Within r²SCAN, a S-on-Si substitution in TiSi₂ (No. 70) (a shortest, b intermediate, c longest) (remark: not checked against measurements; a lower pair with a displaced host atom isn't counted) is found to have a relative formation energy of S (most stable site = 0) under extreme Si-rich conditions, at which a native defect forms at no energy cost of 0.17 eV.